According to r2SCAN-L, W4Ir2PtAg in Pmm2 (+0.5% biaxial strain in the (001) plane) has a density of states within about 0.2 eV of the Fermi energy of 0.526 states/eV per atom. According to PBEsol, hexagonal Ag2Sr in P6/mmm, No. 191 has a density of states within about 0.2 eV of the Fermi energy of 0.371 states/eV per atom, an avg. Fermi velocity vF of 7.380 10⁵ m/s, a VRH shear modulus G of 18.29 GPa, an E_Hill of 48.29 GPa, a stiffness matrix element C11 of 89.49 GPa and a stiffness matrix element C12 of 56.36 GPa. According to r2SCAN, Lu2TeS in R-3m has a density of states within about 0.2 eV of the Fermi energy of 0.320 states/eV per atom, an avg. Fermi velocity vF of 3.866 10⁵ m/s, a VRH shear modulus G of 38.14 GPa, an E_Hill of 99.49 GPa, a stiffness matrix element C11 of 131.2 GPa and a stiffness matrix element C12 of 60.04 GPa. According to HSE06, trigonal WTaSi3C5 in P3m1, No. 156 has a density of states within about 0.2 eV of the Fermi energy of 0.140 states/eV per atom. According to PBEsol, tetragonal Au3Sr4Sb in I4/mmm, No. 139 has a density of states within about 0.2 eV of the Fermi energy of 0.550 states/eV per atom. According to OFR2, trigonal Ga2B2N3As in P3m1, No. 156 has a density of states within about 0.2 eV of the Fermi energy of 0.222 states/eV per atom. According to WC, tetragonal Sn2Cu2Y in P4/nmm, No. 129 has a density of states within about 0.2 eV of the Fermi energy of 0.314 states/eV per atom. According to PBEsol, orthorhombic Cu2CoTa in Pmmn, No. 59 has a density of states within about 0.2 eV of the Fermi energy of 0.471 states/eV per atom. At the r2SCAN-L level, orthorhombic Sc4SbS3 in Pmm2, No. 25 shows a density of states within about 0.2 eV of the Fermi energy of 0.518 states/eV per atom. According to r2SCAN, tetragonal ScInSe2 in P4/mmm, No. 123 has a density of states within about 0.2 eV of the Fermi energy of 0.666 states/eV per atom and an avg. Fermi velocity vF of 4.805 10⁵ m/s. According to HSE06, tetragonal NiV5Si2 in P-4m2, No. 115 has a density of states within about 0.2 eV of the Fermi energy of 0.639 states/eV per atom. According to SCAN, Hf2TiW3C2 in P3m1 has a density of states within about 0.2 eV of the Fermi energy of 0.889 states/eV per atom. At the r2SCAN level, tetragonal PbSiGe6 in I-4, No. 82 (-0.75% biaxial strain parallel to (110)) shows a density of states within about 0.2 eV of the Fermi energy of 0.009 states/eV per atom, a strain energy of 1.479 meV/atom and a half-trace of the in-plane stress tensor (compression negative) of -1.148 GPa. At the rev-vdW-DF2 level, monoclinic TiHf2Te6 in C2/m, No. 12 shows a density of states within about 0.2 eV of the Fermi energy of 0.362 states/eV per atom. According to WC, NbIr in P4/mmm has a density of states within about 0.2 eV of the Fermi energy of 0.804 states/eV per atom and an avg. Fermi velocity vF of 6.279 10⁵ m/s. According to PBEsol, tetragonal Ru2BaSiP in I4mm, No. 107 has a density of states within about 0.2 eV of the Fermi energy of 0.401 states/eV per atom, a VRH shear modulus G of 58.45 GPa, an E_Hill of 141.7 GPa, a stiffness matrix element C11 of 204.5 GPa, a stiffness matrix element C12 of 89.17 GPa and a stiffness matrix element C13 of 47.27 GPa. At the r2SCAN-L level, Ca2Ga6SiGe in Amm2 shows a density of states within about 0.2 eV of the Fermi energy of 0.233 states/eV per atom. At the TM level, monoclinic La4As2SbBi in P2/m, No. 10 (+2.4% uniaxial strain parallel to [100]) shows a density of states within about 0.2 eV of the Fermi energy of 0.132 states/eV per atom. At the PBEsol+SOC level, VMnAl2 in P4/mmm (+3% biaxial strain in the (001) plane) shows a density of states within about 0.2 eV of the Fermi energy of 0.649 states/eV per atom, a maximum site-projected spin moment of 2.113 μ_B and a largest orbital moment magnitude on any atom of 0.030 μ_B. At the rSCAN level, trigonal Sn2In7 in P-31m, No. 162 shows a density of states within about 0.2 eV of the Fermi energy of 0.534 states/eV per atom. According to r2SCAN, Zr5Ru4In in P4/mmm (-2.4% uniaxial strain along [100]) (remark: doubtful) has a density of states within about 0.2 eV of the Fermi energy of 0.430 states/eV per atom and a strain energy of 8.937 meV/atom. According to LDA, 2H-NbS2 in P63/mmc (-0.75% uniaxial strain along [1-100]) has a density of states within about 0.2 eV of the Fermi energy of 0.852 states/eV per atom, a strain energy of 0.456 meV/atom and a uniaxial stress (tension positive) of -1.327 GPa. According to r2SCAN-L, tetragonal MoCa2O4 in I4/mmm, No. 139 has a density of states within about 0.2 eV of the Fermi energy of 0.368 states/eV per atom. At the rMGGAC level, tetragonal Cu3CrLa2P4 in P-4m2, No. 115 (remark: doubtful) shows a density of states within about 0.2 eV of the Fermi energy of 0.632 states/eV per atom.